rev-vdW-DF2 gives Ni(dmap)2 adsorbed on Al/Ni-terminated NiAl(110) precovered with 7.3 CH3 per nm² (1.64 nm² cell, dmap: 1-dimethylamino-2-propoxide) an adsorbate C–C bond length of 1.52 Å, a maximum Ni-O bond length within the adsorbate of 1.83 Å, an internal C-O bond length of the adsorbate of 1.41 Å, a maximum Ni-N bond length within the adsorbate of 1.94 Å and a maximum C-N bond length within the adsorbate of 1.50 Å.